Calculated properties

* Sc2WO6 [#136]: DFT (r2SCAN) orientationally averaged static dielectric constant ε(0) 29.7, average polar phonon energy 87 meV, mean energy of the phonon modes ⟨Eph⟩ 48 meV